DFT results

At the HSE06 on r²SCAN geometries level, an O atom (bonded to 2 In and 1 Ga; to 2 In, 1 Ga and 1 Zn without the defect; 2.45 Å from the defect) at an O vacancy (charge +2; the missing O was bonded to 1 In, 2 Ga and 1 Zn; nearest metals Ga at 2.1 Å, Ga at 2.3 Å, In at 2.7 Å, Ga at 3.0 Å and Zn at 3.0 Å) in amorphous indium gallium zinc oxide with an atomic ratio of In:Ga:Zn = 2:1:1 (remark: such values missed their lab check; a learned potential made the glass; includes a lasting rearrangement of the glass) shows a quadrupole coupling C_Q of ¹⁷O of 5.49 MHz.
According to LAK on r²SCAN geometries, an O atom (bonded to 3 Ga; 2.11 Å from the defect) at interstitial H (charge +1; as a hydroxyl; nearest metals Ga at 2.5 Å, In at 2.6 Å, In at 2.9 Å, Ga at 3.1 Å and Ga at 3.2 Å) in amorphous In-Ga oxide (In:Ga = 1:1) (remark: such values missed their lab check; a learned potential made the glass; the sign means little, as η is near 1) has a quadrupole coupling C_Q of ¹⁷O of -3.33 MHz.
According to LAK on r²SCAN geometries, an O atom (bonded to 2 In, 1 Ga and 1 Zn; 3.18 Å from the defect) at interstitial H (charge +1; as a hydroxyl; nearest metals Ga at 2.5 Å, In at 2.7 Å, In at 3.0 Å, Zn at 3.0 Å and Ga at 3.1 Å) in amorphous indium gallium zinc oxide with an atomic ratio of In:Ga:Zn = 1:2:1 (remark: such values missed their lab check; a learned potential made the glass) has a quadrupole coupling C_Q of ¹⁷O of 2.28 MHz.
At the LAK on r²SCAN geometries level, an O atom (bonded to 3 Ga; 2.27 Å from the defect) at an O vacancy with one H 2.9 Å away (charge -1; as H on metal; the missing O was bonded to 4 Ga; the metals nearest to the vacant site are Ga at 1.4 Å, Ga at 1.5 Å, Ga at 2.4 Å, Ga at 3.5 Å and Ga at 3.8 Å) in In-Ga-O in the amorphous phase (In:Ga at. ratio 1:5) (remark: such values missed their lab check; a learned potential made the glass; metals trap two of the electrons, and in HSE06 such forms are almost never as stable as charge +1) shows a quadrupole coupling C_Q of ¹⁷O of 5.09 MHz.
At the LAK on r²SCAN geometries level, an O atom (bonded to 3 In and 1 Ga; 2.42 Å from the defect) at interstitial H (charge +1; as a hydroxyl; nearest metals In at 2.6 Å, Ga at 2.6 Å, In at 2.7 Å, In at 2.8 Å and In at 3.5 Å) in amorphous In-Ga oxide (In:Ga = 2:1) (remark: such values missed their lab check; a learned potential made the glass) shows a quadrupole coupling C_Q of ¹⁷O of 1.85 MHz.
At the HSE06 on r²SCAN geometries level, an O atom (bonded to 2 In and 1 Ga; to 2 In and 2 Ga without the defect; 2.67 Å from the defect) at an O vacancy (charge +2; the missing O was bonded to 2 In, 1 Ga and 1 Zn; nearest metals Ga at 2.0 Å, In at 2.1 Å, Zn at 2.2 Å, In at 2.2 Å and In at 3.4 Å) in amorphous In-Ga-Zn oxide (In:Ga:Zn = 3:2:1) (remark: such values missed their lab check; a learned potential made the glass) shows a quadrupole coupling C_Q of ¹⁷O of 3.67 MHz.
According to DFT-r2SCAN, an O atom (bonded to 1 Ga and 2 Zn; 3.36 Å from the defect) at interstitial H (charge -1; as H on metal; nearest metals Zn at 1.7 Å, Zn at 1.8 Å, Zn at 2.9 Å, Zn at 3.0 Å and Ga at 3.1 Å) in Ga-Zn-O in the amorphous phase (Ga:Zn at. ratio 1:5) (remark: such values missed their lab check; a learned potential made the glass; usually not the lowest form at this charge) has a quadrupole coupling C_Q of ¹⁷O of 4.16 MHz and a field-gradient asymmetry η of 0.55.
According to DFT-r2SCAN, an O atom (bonded to 2 Ga; 3.14 Å from the defect) at interstitial H (charge -1; as a hydroxyl; nearest metals Ga at 2.4 Å, In at 2.7 Å, Ga at 2.8 Å, Ga at 3.1 Å and Ga at 3.2 Å) in In-Ga-O in the amorphous phase (In:Ga at. ratio 1:2) (remark: such values missed their lab check; a learned potential made the glass; metals trap two of the electrons, and in HSE06 such forms are almost never as stable as charge +1; includes a lasting rearrangement of the glass) has a quadrupole coupling C_Q of ¹⁷O of -5.63 MHz and a field-gradient asymmetry η of 0.63.
According to DFT-r2SCAN, an O atom (bonded to 1 Ga and 2 Zn; 2.76 Å from the defect) at an O vacancy holding two H (charge +2; as one H on metal and a hydroxyl; the missing O was bonded to 2 Ga and 1 Zn; nearest metals Ga at 1.8 Å, Ga at 1.9 Å, Zn at 3.2 Å, Ga at 3.4 Å and Ga at 3.5 Å) in Ga-Zn-O in the amorphous phase (Ga:Zn at. ratio 2:1) (remark: such values missed their lab check; a learned potential made the glass) has a quadrupole coupling C_Q of ¹⁷O of -2.24 MHz and a field-gradient asymmetry η of 0.83.
At the DFT-r2SCAN level, an O atom (bonded to 3 In and 1 Zn; 3.80 Å from the defect) at an O vacancy (charge 0; the missing O was bonded to 2 In and 2 Zn; nearest metals Zn at 1.6 Å, Zn at 1.8 Å, In at 1.8 Å, In at 2.5 Å and Zn at 3.7 Å) in amorphous indium gallium zinc oxide with an atomic ratio of In:Ga:Zn = 3:1:1 (remark: such values missed their lab check; a learned potential made the glass) shows a quadrupole coupling C_Q of ¹⁷O of -1.54 MHz and a field-gradient asymmetry η of 0.47.
At the DFT-r2SCAN level, an O atom (bonded to 3 Ga; 3.54 Å from the defect) at an O vacancy holding one H (charge -1; as H on metal; the missing O was bonded to 3 Ga; nearest metals Ga at 1.4 Å, Ga at 1.7 Å, Ga at 2.1 Å, Ga at 3.1 Å and Ga at 3.5 Å) in non-crystalline Ga₂O₃ (remark: such values missed their lab check; a learned potential made the glass; metals trap two of the electrons) shows a quadrupole coupling C_Q of ¹⁷O of 5.32 MHz and a field-gradient asymmetry η of 0.79.
At the DFT-r2SCAN level, an O atom (bonded to 2 Ga and 1 Zn at 1.83 to 1.95 Å) in amorphous indium gallium zinc oxide with an atomic ratio of In:Ga:Zn = 1:4:1 (defect-free quenched configuration #6) (remark: such values missed their lab check; a learned potential made the glass) shows a quadrupole coupling C_Q of ¹⁷O of 5.16 MHz and a field-gradient asymmetry η of 0.30.
According to DFT-r2SCAN, an O atom (bonded to 4 In; 2.94 Å from the defect) at an O vacancy holding one H (charge +1; as H on metal; the missing O was bonded to 4 In; nearest metals In at 1.9 Å, In at 2.4 Å, In at 2.4 Å, In at 2.8 Å and Zn at 3.5 Å) in In-Zn-O in the amorphous phase (In:Zn at. ratio 2:1) (remark: such values missed their lab check; a learned potential made the glass) has a quadrupole coupling C_Q of ¹⁷O of 2.55 MHz and a field-gradient asymmetry η of 0.46.
According to DFT-r2SCAN, an O atom (bonded to 1 Ga and 2 Zn at 1.83 to 1.92 Å) in amorphous indium gallium zinc oxide with an atomic ratio of In:Ga:Zn = 1:3:2 (defect-free quenched configuration #6) (remark: such values missed their lab check; a learned potential made the glass) has a quadrupole coupling C_Q of ¹⁷O of 4.28 MHz and a field-gradient asymmetry η of 0.81.
At the HSE06 on r²SCAN geometries level, an O atom (bonded to 4 In at 2.10 to 2.39 Å) in In-Zn-O in the amorphous phase (In:Zn at. ratio 5:1) (defect-free quenched configuration #6) (remark: such values missed their lab check; a learned potential made the glass) shows a quadrupole coupling C_Q of ¹⁷O of -4.46 MHz.
According to HSE06 on r²SCAN geometries, an O atom (bonded to 3 In and 1 Ga; 3.93 Å from the defect) at an O vacancy holding two H (charge 0; as two H on metals; the missing O was bonded to 3 In and 1 Ga; nearest metals In at 2.1 Å, Ga at 2.2 Å, In at 2.3 Å, In at 2.4 Å and In at 3.3 Å) in In-Ga-O in the amorphous phase (In:Ga at. ratio 3:1) (remark: such values missed their lab check; a learned potential made the glass) has a quadrupole coupling C_Q of ¹⁷O of -3.51 MHz.
According to HSE06 on r²SCAN geometries, an O atom (bonded to 3 Ga; 3.03 Å from the defect) at an O vacancy holding one H (charge -1; as H on metal; the missing O was bonded to 3 Ga; nearest metals Ga at 1.5 Å, Ga at 1.5 Å, Ga at 1.8 Å, Ga at 3.3 Å and Ga at 3.5 Å) in Ga-Zn-O in the amorphous phase (Ga:Zn at. ratio 5:1) (remark: such values missed their lab check; a learned potential made the glass; metals trap two of the electrons) has a quadrupole coupling C_Q of ¹⁷O of 3.93 MHz.
At the LAK on r²SCAN geometries level, an O atom (bonded to 1 In and 3 Zn; 3.07 Å from the defect) at an O vacancy with one H 3.2 Å away (charge -1; as H on metal; the missing O was bonded to 1 In, 1 Ga and 2 Zn; the metals nearest to the vacant site are Ga at 1.5 Å, In at 1.9 Å, Zn at 2.2 Å, In at 3.0 Å and In at 3.6 Å) in amorphous indium gallium zinc oxide with an atomic ratio of In:Ga:Zn = 2:1:2 (remark: such values missed their lab check; a learned potential made the glass; metals trap two of the electrons, and in HSE06 such forms are almost never as stable as charge +1) shows a quadrupole coupling C_Q of ¹⁷O of -1.41 MHz.
At the LAK on r²SCAN geometries level, an O atom (bonded to 1 In and 3 Zn; 3.43 Å from the defect) at interstitial H (charge -1; as a hydroxyl; nearest metals Zn at 2.5 Å, Zn at 2.7 Å, In at 2.8 Å, Zn at 2.8 Å and In at 3.1 Å) in amorphous In-Zn oxide (In:Zn = 1:2) (remark: such values missed their lab check; a learned potential made the glass; it may ionize in a larger cell; metals trap two of the electrons, and in HSE06 such forms are almost never as stable as charge +1; includes a lasting rearrangement of the glass) shows a quadrupole coupling C_Q of ¹⁷O of -1.16 MHz.
At the LAK on r²SCAN geometries level, an O atom (neighbours In at 2.09 Å (which has 6 O), In at 2.12 Å (3 O), In at 2.17 Å (6 O); 3.52 Å from the defect) at an O vacancy with one H 2.7 Å away (charge -1; as H on metal; the missing O was bonded to 2 In and 2 Zn; the metals nearest to the vacant site are In at 1.7 Å, Zn at 1.9 Å, In at 2.0 Å, Zn at 2.7 Å and Ga at 3.6 Å) in amorphous indium gallium zinc oxide with an atomic ratio of In:Ga:Zn = 5:1:6 (remark: such values missed their lab check; a learned potential made the glass; it may ionize in a larger cell; metals trap two of the electrons, and in HSE06 such forms are almost never as stable as charge +1) shows a quadrupole coupling C_Q of ¹⁷O of 4.07 MHz and a field-gradient asymmetry η of 0.27.
At the DFT-r2SCAN level, an O atom (bonded to 3 In and 1 Zn; 3.35 Å from the defect) at an O vacancy (charge +2; the missing O was bonded to 2 In and 2 Ga; nearest metals In at 2.2 Å, Ga at 2.3 Å, Ga at 2.4 Å, In at 2.7 Å and Ga at 3.3 Å) in amorphous InGaZnO4 (remark: such values missed their lab check; a learned potential made the glass) shows a quadrupole coupling C_Q of ¹⁷O of -1.42 MHz and a field-gradient asymmetry η of 0.26.
At the DFT-r2SCAN level, an O atom (bonded to 1 In and 2 Ga at 1.84 to 2.12 Å) in amorphous indium gallium zinc oxide with an atomic ratio of In:Ga:Zn = 2:3:1 (defect-free quenched configuration #7) (remark: such values missed their lab check; a learned potential made the glass) shows a quadrupole coupling C_Q of ¹⁷O of 5.61 MHz and a field-gradient asymmetry η of 0.16.
At the HSE06 on r²SCAN geometries level, an O atom (bonded to 2 Ga and 1 Zn; 3.59 Å from the defect) at interstitial H (charge -1; as a hydroxyl; nearest metals Zn at 2.4 Å, Ga at 2.5 Å, Ga at 2.6 Å, Zn at 2.7 Å and Ga at 3.0 Å) in Ga-Zn-O in the amorphous phase (Ga:Zn at. ratio 1:1) (remark: such values missed their lab check; a learned potential made the glass; metals trap two of the electrons; includes a lasting rearrangement of the glass) shows a quadrupole coupling C_Q of ¹⁷O of 5.23 MHz.
According to DFT-r2SCAN, an O atom (bonded to 3 In; 3.38 Å from the defect) at interstitial H (charge +1; as a hydroxyl; nearest metals In at 2.6 Å, In at 2.7 Å, In at 2.8 Å, In at 2.9 Å and In at 2.9 Å) in non-crystalline In₂O₃ (remark: such values missed their lab check; a learned potential made the glass) has a quadrupole coupling C_Q of ¹⁷O of 4.35 MHz and a field-gradient asymmetry η of 0.38.
At the LAK on r²SCAN geometries level, an O atom (bonded to 1 In and 2 Ga; 3.18 Å from the defect) at an O vacancy (charge 0; the missing O was bonded to 1 Ga and 2 Zn; nearest metals Zn at 1.6 Å, Ga at 1.6 Å, Zn at 2.1 Å, Zn at 3.3 Å and Ga at 3.3 Å) in amorphous indium gallium zinc oxide with an atomic ratio of In:Ga:Zn = 1:1:2 (remark: such values missed their lab check; a learned potential made the glass; includes a lasting rearrangement of the glass) shows a quadrupole coupling C_Q of ¹⁷O of 5.56 MHz.
At the LAK on r²SCAN geometries level, an O atom (bonded to 1 In and 4 Zn; 3.57 Å from the defect) at interstitial H (charge -1; as H on metal; nearest metals Zn at 1.7 Å, In at 1.8 Å, Zn at 2.7 Å, Zn at 2.8 Å and Zn at 3.0 Å) in amorphous indium gallium zinc oxide with an atomic ratio of In:Ga:Zn = 2:1:3 (remark: such values missed their lab check; a learned potential made the glass; usually not the lowest form at this charge; includes a lasting rearrangement of the glass) shows a quadrupole coupling C_Q of ¹⁷O of -1.90 MHz.
At the HSE06 on r²SCAN geometries level, an O atom (bonded to 1 In and 3 Zn; 3.37 Å from the defect) at an O vacancy holding one H (charge -1; as H on metal; the missing O was bonded to 1 Ga and 3 Zn; nearest metals Ga at 1.8 Å, Zn at 2.0 Å, Zn at 2.0 Å, Zn at 2.6 Å and In at 3.3 Å) in amorphous indium gallium zinc oxide with an atomic ratio of In:Ga:Zn = 1:3:6 (remark: such values missed their lab check; a learned potential made the glass; it may ionize in a larger cell; metals trap two of the electrons, and in HSE06 such forms are almost never as stable as charge +1; the sign means little, as η is near 1) shows a quadrupole coupling C_Q of ¹⁷O of -1.40 MHz.
At the HSE06 on r²SCAN geometries level, an O atom (bonded to 4 Zn; 2.83 Å from the defect) at an O vacancy with one H 4.0 Å away (charge -1; as H on metal; the missing O was bonded to 4 Zn; the metals nearest to the vacant site are In at 1.9 Å, Zn at 2.0 Å, Zn at 2.0 Å, Zn at 2.0 Å and In at 3.2 Å) in In-Zn-O in the amorphous phase (In:Zn at. ratio 1:5) (remark: such values missed their lab check; a learned potential made the glass; it may ionize in a larger cell; metals trap two of the electrons, and in HSE06 such forms are almost never as stable as charge +1) shows a quadrupole coupling C_Q of ¹⁷O of 2.46 MHz.
According to HSE06 on r²SCAN geometries, an O atom (bonded to 3 In and 1 Zn at 2.03 to 2.27 Å) in In-Zn-O in the amorphous phase (In:Zn at. ratio 1:3) (defect-free quenched configuration #5) (remark: such values missed their lab check; a learned potential made the glass) has a quadrupole coupling C_Q of ¹⁷O of 1.75 MHz.
At the HSE06 on r²SCAN geometries level, an O atom (bonded to 4 Zn; 3.47 Å from the defect) at an O vacancy (charge 0; the missing O was bonded to 1 In and 3 Zn; nearest metals In at 1.5 Å, Zn at 1.9 Å, Zn at 2.2 Å, Zn at 2.9 Å and Zn at 3.3 Å) in In-Zn-O in the amorphous phase (In:Zn at. ratio 1:1) (remark: such values missed their lab check; a learned potential made the glass) shows a quadrupole coupling C_Q of ¹⁷O of 2.51 MHz.